non-crystalline Ga-Zn oxide of metal composition Ga:Zn = 1:1, O atom (bonded to 1 Ga and 2 Zn; 2.83 Å from the defect) at an O vacancy (charge 0; the missing O was bonded to 1 Ga and 3 Zn; nearest metals Zn at 1.6 Å, Zn at 1.6 Å, Zn at 1.9 Å, Ga at 2.2 Å and Ga at 3.2 Å) by LAK on r2SCAN geometries (remark: such values missed their lab check; a learned potential made the glass) → NQCC C_Q for ¹⁷O 3.64 MHz